When PbLa2Sb2Te3 in Cmcm is calculated with r2SCAN+rVV10, the formation energy is -1.21 eV/atom.